First-principles data

amorphous InGaZnO4 of low density (4.75 g/cm³), O atom (bonded to 1 In, 1 Ga and 1 Zn; 3.52 Å from the defect) at interstitial H (charge +1; as a hydroxyl; nearest metals Ga at 2.5 Å, Ga at 2.5 Å, Zn at 2.6 Å, In at 2.9 Å and In at 3.2 Å)
functional: DFT (r2SCAN)
remark: such values missed their lab check; a learned potential made the glass; the structure isn't a minimum in HSE06
¹⁷O quadrupolar coupling constant C_Q: 5.29 MHz
asymmetry η_Q of the quadrupole coupling tensor: 0.21

reaction Me-amd* + HI* → HMe-amd* + I* on Cu(111), HMe-amd: N,N'-dimethylacetamidine, Me-amd: N,N'-dimethylacetamidinate
functional: RPBE//rev-vdW-DF2
remark: probably too high; no saddle, as the path falls straight to the products
top of the proposed energy profile, referenced to the individually adsorbed reactants: 0.00 eV

perovskite-phase BaTiO3 with Ca occupying 7 of the Ba sites in 8 formula units, one quasi-random cell, stress-free, space group Pm
functional: r²SCAN+rVV10
remark: not checked against measurements
mean bond distance around Ca: 2.482 Å
minimum bond length around Ca: 2.311 Å
Ca-site ECoN: 7.7
largest calcium shift from the ideal position: 0.46 Å
mean bond distance around Ba: 2.779 Å
minimum bond length around Ba: 2.655 Å

the gas-phase ligand exchange RhCl(PF3)2 + SiH2Cl2 → RhH(PF3)2 + SiHCl3
functional: PW6B95-D3(BJ)//ωB97X-D3(BJ)
remark: not checked against measurements
relative enthalpy ΔH of the singlet TS in step 1 of 2 at 298 K (separated reactants as zero): -61.1 kJ/mol

uptake of Cl⁻ and H⁺ by [TiOCl3(OH)]²⁻ in water to form [TiOCl4]²⁻ with loss of H2O
functional: LC-ωPBE-D3(BJ)/SMD//B3LYP-D4 with no outer waters and a literature proton hydration energy
remark: not checked against measurements, and ωB97M-V/SMD's mean absolute error on binding constants is 8.1 log units
log10(K_eq) at T = 25 °C: 10.6

H atom transfer from adsorbed CH2NCH to the Si-terminated CoSi2(111) surface, leaving CHNCH*
functional: harmonic transition-state theory on rev-vdW-DF2
remark: this method missed its lab check on barriers
log₁₀ of the forward rate constant k_f (s⁻¹) at 200 °C: 9.3
log₁₀ of the forward rate constant k_f (s⁻¹) at 300 °C: 10.0
log₁₀ of the forward rate constant k_f (s⁻¹) at 400 °C: 10.6
log10 of the reverse reaction rate per site in s⁻¹ at unit coverages and 300 °C: 9.5

CO adlayer on the Si-terminated WSi2(112) surface (tetragonal phase), cell cross-section 1.24 nm^2
functional: rev-vdW-DF2
remark: the surface itself rearranges; at best metastable in rev-vdW-DF2; lies above a mixture of thinner and denser layers in rev-vdW-DF2
work function at a coverage of 9.6 per nm²: 6.15 eV
Δq_Bader per adsorbate (mean, negative for electron gain) at 9.6 nm⁻²: -0.62 e

LaPdGa6 (P4/mmm), r2SCAN lattice parameters and atomic positions
functional: HSE06 + Boltzmann transport with a constant mean free path
remark: the same calculation in r2SCAN missed its lab check; so anisotropic that a polycrystal's value can lie far from the mean
1/(e·abs(mean R_H)) at 295 K: 0.892 ×10²² cm⁻³
295 K Hall mobility per nm of MFP: 3.85 cm²/Vs

MoSi2 (I4/mmm), free-standing 1.19 nm thick (101) film, 12 atomic layers, both faces Si-terminated and cut 0.99 Å above the next Mo layer, 300 K, current along [1-1-1]
functional: PBEsol + non-self-consistent spin-orbit coupling on rescaled r²SCAN geometries
remark: not checked against measurements
ballistic conductance per unit width: 6.24 G₀/nm
Sharvin conductance per unit area: 0.409 ×10¹⁵ S/m²
Sharvin conductance per unit area relative to the bulk value: 2.64
conductivity relative to bulk at the same constant relaxation time: 1.42

pair of neutral Na and In atoms in vacuum, lowest-energy state found, with respect to the isolated atoms
functional: scalar-relativistic Hartree-Fock
remark: not checked against measurements
two-body interaction energy at 1.8 Å separation: 5.138 eV
two-body interaction energy at 2 Å separation: 2.950 eV
two-body interaction energy at 2.2 Å separation: 1.538 eV
two-body interaction energy at 2.4 Å separation: 0.699 eV
two-body interaction energy at 2.6 Å separation: 0.228 eV

dried amorphous SiO2 surface with strained, exposed Si and a free OH density of 1.4 nm⁻², C atom (in C7H6O; bonded to 3 C) of reacted benzaldehyde (inserted into a surface Si-O bond), adsorbate coverage of 0.69 per nm²
functional: r²SCAN on r²SCAN+rVV10 geometries
remark: one small patch, and a learned potential made the glass; the surface is metastable, as it has a lower form; other products may be lower
Bader charge on C in the ground state: 0.01 e
C Bader charge (core-hole state, incl. hole charge): -1.21 e
adsorbate Bader electron gain in the core-hole state (overstates charge transfer): 0.12

(-201) twin boundary in monoclinic ZrO2
functional: hybrid DFT (HSE06)
remark: from thin grains and few k-points, so it can be tenths of an eV off
calculated E_g: 5.33 eV
topmost occupied level with respect to the bulk VBM: -0.04 eV
lowest unoccupied level relative to the bulk conduction band minimum: 0.00 eV

H_i near the m-HfO2(001)/a-SiO2 interface, amorphous SiO2 layer, 3.2 Å away from interface 2, bonded to 1 oxygen when the charge is +1 and to 1 silicon when it is -1
functional: hybrid DFT (HSE06)
remark: one site in one model; a metastable level; its depth differs with its charge; this method missed its lab check
CTL (0/-1) relative to the m-HfO2 VBM: 3.39 eV
E_CBM(monoclinic HfO2) − ε(0/-1): 2.29 eV
E_t − E_v (0/-1), a-SiO2: 4.00 eV
E_c − E(0/-1), amorphous SiO2: 3.47 eV

arsenic-doped SnO2 (space group P42/mnm) with 4.17% of the tin substituted (1.1×10²¹ dopant atoms/cm³), neutral dopants in a periodic supercell, undoped r2SCAN lattice parameters, without SOC
functional: DFT (r2SCAN)
remark: not checked against measurements
Fermi energy measured from the bottom of the conduction band in the dopant-free host with as many added electrons and a uniform neutralizing background: 1.297 eV

aqueous-phase Si–N bond breaking by HF in silicon nitride modeled by the Si(NHSiH3)(OH)2-NHSiH3 cluster, microsolvated by 3 extra waters, 1 mol/L etchant, associative route, not the most favorable path found
functional: r²SCAN-D4/SMD//B3LYP-D4
remark: this method missed its lab check; ωB97M-V's Si-N barriers are far below those from measured etch rates
free energy of activation ΔG_act (25 °C, max. rise from reactants or any prior minimum): 49.1 kJ/mol

H interstitial in amorphous In-Zn-O (In:Zn = 2:1), sample #1 (168 atoms), Fermi level at the CBM, relative to ½H2
functional: HISS
remark: a learned potential made the glass; the activation energy is too high, to judge by measurements
sum of the lowest formation energy and the long-range migration barrier, charge +1: 0.20 eV

RuAl(110) (clean surface), surface Al atom (bonded to 6 Ru and 4 Al, and to Ga of the adsorbate; 0.1 Å below the adsorbate-free surface's top heavy atom) beside intact adsorbed GaEt3, adsorbate coverage of 1.00 per nm²
functional: r²SCAN ΔSCF on r²SCAN+rVV10 geometries
remark: its lab check passed, but had no case like this; partly dissociated, with a bond stretched by over 18%; its calibration, in a metal, may not carry over; at best metastable, as a reacted form is lower
E_B(Al 2p3/2) (E_F = 0, calibrated to one experimental line): 71.78 eV

adsorbed layer of N atoms on Ni(111), cell cross-section 0.85 nm^2
functional: r²SCAN+rVV10//rev-vdW-DF2
remark: not checked against measurements; its magnetic state may differ from rev-vdW-DF2's
adlayer formation energy per adsorbate at 18.9/nm², with gas-phase N2 as the reference state: 1.28 eV

1L-MoS2, one impact of a neutral 25 eV Xe atom, perpendicular impact on a slab at 0 K, lateral offsets of 1.44 and 1.89 Å from two uppermost S atoms, depth positive below the highest host atom and negative above
functional: r²SCAN molecular dynamics
remark: one trajectory, not a mean
E_k(slab) after 308.3 fs: 5.94 eV

zinc-blende Si0.5Ge0.5, Re_Si, atomically ordered alloy, net magnetization 2 μB/cell (q = +1), 1 μB/cell (q = 0)
functional: DFT (r2SCAN)
remark: one charge would lose its carrier to a band
ΔQ in the one-dimensional configuration coordinate diagram (+1/0): 0.76 amu^½ Å
maximum ionic displacement between the +1 and 0 charge states: 0.03 Å

gas-phase reaction HfCp2Cl2 + SiH(NH2)3 → HfHCp2Cl + SiCl(NH2)3, second reactant: a molecular model of a hydride on nitride; surface modeled: silicon nitride
functional: ωB97M-V//ωB97X-D3(BJ)
Eckart tunneling correction factor for the highest transition state at 100 °C: 1
Eckart tunneling correction factor for the highest transition state at 200 °C: 1
Eckart tunneling correction factor for the highest transition state at 300 °C: 1
Eckart tunneling correction factor for the highest transition state at 400 °C: 1

capacitor at V = 0 (film: wurtzite Ga0.67Sc0.33N (0001), both electrodes: NbN (111) with N termination), ferroelectric: 8 cation layers, single domain, ordering: zigzag minority-cation chains, electrodes: rock-salt NbN strained to the ferroelectric, interfaces: abrupt
functional: PBEsol with a finer k-mesh on r²SCAN+rVV10 geometries
remark: the same calculation in HSE06 missed its lab check; the electrode is strained by up to 6.2%; an electrode reconstructed
electron barrier height for polarization directed away from the interface: 1.73 eV
electron SBH at the interface on the head side of the polarization vector: 1.21 eV
hole Schottky barrier height with polarization pointing away from the interface: 1.29 eV
depth of the valence-band maximum below the electrode Fermi level (P toward the interface): 1.81 eV

one Na atom on free-standing monolayer h-BN with a four-atom hole (one B and its three neighbours)
functional: HSE06+rVV10 on r²SCAN+rVV10 geometries
remark: not checked against measurements
out-of-plane migration barrier through the layer from the landing site: 0.48 eV

In(SH)2⁺ + SH + 2e⁻ channel in electron ionization of gas-phase In(SH)3
functional: r²SCAN-D4//ωB97X-D3(BJ)
remark: not checked against measurements
reaction threshold energy from thermochemistry at 0 K: 10.20 eV

3C-silicon carbide, Fe_Si, defect density 1e20 cm-3, -1 charge state, 5 unpaired spins, electron-phonon scattering not included
functional: r²SCAN + T-matrix and Boltzmann transport
remark: this method missed its lab check on dopants that give free carriers; leaves out scattering by the defect's spin or reorientation; may not be converged in the phonon mesh
phonon thermal conductivity at 300 K with the defect's mass mismatch but unchanged force constants: 323 W m⁻¹ K⁻¹

COH/Ru(0001)
functional: rev-vdW-DF2
remark: this method missed its lab check
formation energy relative to CH4(g), H2O(g) and H2(g): 0.85 eV

Co at the coincidence interface of Ru(0001) with Si-terminated 3C-SiC(111), one solute atom per 0.76 nm², matched at 4:3 surface cells, rotated by 30°, SiC strained by 1.4% and 1.4%
functional: DFT (r2SCAN)
remark: not checked against measurements; an idealized interface, with no sites tried inside the SiC
impurity segregation energy from substitutional solution in bulk ruthenium, energetically most favourable site (negative if bound): -0.36 eV

restructured bare (001) surface of monoclinic HfO2 following uptake of 17.1 HF per nm², 1.05 nm^2 surface supercell
functional: r²SCAN+rVV10
remark: a rebuilt layer, which a real surface needn't reach
average Bader atomic charge before the modification, for lifted surface Hf bonded to 6 of the added F: 2.63 e
mean Bader charge after the modification, lifted surface Hf bonded to 6 F of the added atoms: 2.90 e
average length on the unmodified surface of the back bonds to O that stay intact, for surface Hf later lifted and bonded to 6 added F: 1.920 Å
average length of the intact Hf–O back bonds after surface modification (lifted surface Hf bonded to 6 added F): 2.161 Å

tetragonal (P42/nmc) ZrO2 with Sc on 6.25% of the cation sites and compensating vacancies on 1.56% of the O sites, clamped to the polar phase's (111) plane at -1% biaxial strain, in its own lowest orientation, one quasi-random Zr30Sc2O63 cell
functional: HSE06 on r²SCAN+rVV10 geometries
remark: not checked against measurements
shift of the highest occupied level from its position in the polar Pca2_1 film, using anion alignment: -0.12 eV
conduction-band-minimum shift from the polar Pca21 film's value, anion-aligned: 0.56 eV

clean NiSi(010) surface (indexed in Pnma with b as the shortest axis), Cl atom (bonded to Si of the surface) of reacted PCl3 (split into Cl2P (on Ni and Si) and Cl (on Si)), adsorbate coverage of 0.89 per nm²
functional: PBEsol ΔSCF on r²SCAN+rVV10 geometries
remark: not checked against measurements; the thin slab distorts; the surface is metastable, as it has a lower form; other products may be lower
Cl 2p3/2 core-electron binding energy shift (ΔCEBE) relative to Cl bound to P in an isolated PCl3 molecule once the adsorbate-free substrate's work function is added: -2.99 eV

TiSi2 (Fddd), off-center F on Ti's site, with a the shortest axis and c the longest
functional: DFT (r2SCAN)
remark: not checked against measurements
ΔE_f relative to the most stable F site (Ti-rich limit set by E_f = 0 for a native defect): 3.65 eV
ΔE_f relative to the most stable F site (Si-rich limit set by E_f = 0 for a native defect): 0.00 eV
ΔE_f relative to the most stable F site (midpoint chemical potentials): 0.90 eV

one He atom on free-standing graphene with a divacancy whose 4 rim atoms are replaced by N, at the top of the permeation barrier
functional: r²SCAN+rVV10
strain energy of the sheet: 0.27 eV
total m_spin: 0.00 Bohr magnetons